According to rev-vdW-DF2, adsorbed CHCHCC on Ru(10-15) has a minimum adsorbate–surface C–Ru distance of 2.01 Å, a maximum C-C bond length within the adsorbate of 1.42 Å and a C–H bond length in the adsorbate of 1.10 Å.

According to HSE06, substitutional Al on the In site near the amorphous Al2O3/bixbyite In2O3(001) interface (6.6 Å into the bixbyite In2O3 from interface 1) (remark: one site in one model; a metastable level; this method missed its lab check) has an ε(+2/+1) above EV of bixbyite In2O3 of 1.40 eV and an ε(+1/0) above EV of bixbyite In2O3 of 0.63 eV.

According to r2SCAN+rVV10//rev-vdW-DF2, the surface reaction CuO(hfac)(ads) → CuO(ads) + hfac(ads) on Cu(111) (hfac: hexafluoroacetylacetonate) (remark: the same calculation in rev-vdW-DF2 missed its lab check) has a reaction barrier measured from the adsorbed reactant of 0.94 eV.

According to r2SCAN+rVV10, Br-doped 2H-WS2 (P63/mmc) with 1.56% of S sites substituted (5.7×10²⁰ cm⁻³) (bulk layered crystal, periodic array of neutral dopants, at the undoped r2SCAN+rVV10 lattice) (remark: not checked against measurements; rough, as the carriers share unlike valleys) has an average linear lattice strain if the cell were allowed to relax of 0.060 %, a c-axis lattice strain upon cell relaxation of 0.145 %, a lattice strain perpendicular to the c axis upon cell relaxation of 0.017 %, a linear lattice dilation per unit dopant density of 1.04 Å^3 and a calculated bandgap variation arising from impurity-induced lattice strain alone of 0.007 eV.

At the r2SCAN+rVV10 level, the reaction O-H* + MoOCl4 → O-MoOCl3* + HCl at a full inhibitor layer of acetic acid (bound by AcOH + OH* → C2H3O2* + H2O; 5.4 per nm²), less one molecule per cell, on OH-terminated amorphous Al2O3 (7.2 OH nm⁻²) (1.11 nm² cell) (remark: not checked against measurements; a surface atom is drawn up, over an unknown barrier; an unconfirmed saddle; one patch of a glass that a learned potential made; the reference layer relaxed to a lower form; the slab has a lower form) shows a transition-state energy relative to the separated reactants of 0.75 eV, an Ea from the adsorbed state of 1.65 eV and a change in transition-state energy on inhibition, inhibited minus uninhibited, most favourable site on each surface of 2.01 eV.

According to transition-state theory on HSE06-D3(BJ)//r2SCAN+rVV10, the reaction [C4H9O3P]H* + Hf(OtBu)4 → [C4H9O3P]Hf(OtBu)3* + tBuOH (Hf(OtBu)4 = tetrakis(tert-butoxo)hafnium) at a full inhibitor layer of butylphosphonic acid (bound by BuPO3H2 + OH* → PC4H10O3* + H2O; 3.3 per nm²), less one molecule per cell, on amorphous HfO2 with 6.7 OH per nm² (1.19 nm² cell, gas at 10 Pa) (remark: not checked against measurements; one patch of a glass that a learned potential made; other bonds change too; with estimated vibrations) has a log10 kr (reverse reaction, kr in s⁻¹) at 250 °C of 7.7, an Arrhenius activation energy of the gaseous product's desorption step, 250 °C of 0.64 eV and a lg(k_des/s⁻¹) for gaseous product desorption, T = 250 °C of 12.9.

At the PBE0-D3(BJ) level, the gas-phase reaction GeH2F2 → GeHF2 + H shows a Ge-H bond length to the leaving ligand in the reactant of 1.518 Å, a total bond order to the leaving ligand (Wiberg-Mayer analysis) of 0.91, a reciprocal of the compliance constant of the bond that breaks of 285 N/m, a q_Bader(LG), reactant (LG = leaving group) of -0.31 e and a bond snapping energy (electronic, unrelaxed fragments) of 355 kJ/mol.

At the B3LYP-D4/C-PCM level, the first transition state in the aqueous cleavage of the Si-Si bond of Si(OH)-Si across the dimer of a nine-atom cage cut from Si(100) and capped with H (a cluster model of silicon) by water (3 further explicit waters, in pure water, direct path with no adduct; at this point: Si-O forms, Si-Si breaks and H transfer) shows a silicon–silicon separation along the bond to the leaving group of 2.826 Å, a magnitude of the imaginary frequency ν‡ of 584 cm-1, an incipient Si–O bond length of 1.857 Å and a forming bond–leaving group bond angle of 173 degrees.